DFT results

InGaZnO₄ in a low-density amorphous state at 5.24 g/cm³, O atom (bonded to 1 In, 1 Ga and 1 Zn; 3.70 Å from the defect) at an O vacancy (charge +2; the missing O was bonded to 1 In, 1 Ga and 1 Zn; nearest metals Ga at 2.1 Å, In at 2.4 Å, Zn at 2.4 Å, Zn at 2.8 Å and In at 3.2 Å) | LAK on r2SCAN geometries (remark: such values missed their lab check; a learned potential made the glass) | quadrupole coupling C_Q of ¹⁷O: 4.66 MHz